We ran GGA-PBEsol on a cluster of 3 In atoms on the bare monoclinic HfO₂(1̄11) surface (most stable structure located, not reacted with the substrate) (remark: the same calculation in r2SCAN+rVV10 missed its lab check) and found that its binding energy per atom relative to isolated adatoms (positive = bound) is 0.46 eV, its energy cost of splitting off one atom as an isolated adatom is 0.74 eV and its binding energy per atom relative to free atoms (positive = bound) is 1.87 eV.
We ran RPBE on adsorbed Ir cluster of size n = 3 on Cu(111) (most stable structure located, not reacted with the substrate) (remark: the same calculation in r2SCAN+rVV10 missed its lab check) and found that its binding energy per atom relative to isolated adatoms (positive = bound) is 1.01 eV, its energy cost of splitting off one atom as an isolated adatom is 1.65 eV, its formation energy per atom with respect to bulk metal is 1.93 eV and its binding energy per atom relative to free atoms (positive = bound) is 4.60 eV.